We ran DFT-PBEsol on Ba3SrSi8 in Cmmm (+0.8% biaxial strain in the (001) plane) and found that its distance from Sr to its farthest first-shell neighbor is 3.450 Å and its relative change in the (001) interplanar spacing is -0.593 %.